With transition-state theory with Eckart tunneling on ωB97M-V//ωB97X-D3(BJ), we obtain for the gas-phase reaction H2O + SiF(OSiH3)3 → HF + Si(OH)(OSiH3)3 (second reactant: a molecular model of a fluoride; surface modeled: silica) (remark: not checked against measurements) a base-10 logarithm of the high-pressure-limit probability of reaction per collision at 100 °C of -19.7, a base-10 logarithm of the high-pressure-limit probability of reaction per collision at 200 °C of -16.6, a base-10 logarithm of the high-pressure-limit probability of reaction per collision at 300 °C of -14.5 and a base-10 logarithm of the high-pressure-limit probability of reaction per collision at 400 °C of -13.1. With r2SCAN+rVV10, we obtain for polar orthorhombic (Pca21) HfO2 with Ca on 3.12% of the cation sites and compensating vacancies on 1.56% of the O sites (stress-free, one quasi-random Hf31CaO63 cell, lowest unconstrained path found for polarization reversal in 32 formula units) (remark: not checked against measurements) a switching barrier E_b of 56.2 meV per formula unit. Calculations on Fe migration by the vacancy mechanism in Ir (Fm-3m) (on Ir's site, paired with a vacancy of Ir) with optB86b-vdW on r2SCAN geometries (remark: the same calculation in r2SCAN missed its lab check on differences between solutes) yield an activation energy for diffusion including vacancy formation, thermal equilibrium vacancies of 4.15 eV and an extrinsic diffusion activation energy (fixed vacancy concentration) of 2.39 eV. Calculations on gold at an interstitial site (Au_i) in beta-silicon nitride with HSE06 yield a shortest Au–N separation, defect charge +1 of 2.36 Å, a shortest Au–N separation, defect charge 0 of 2.53 Å and a shortest Au–Si separation, defect charge -1 of 2.62 Å.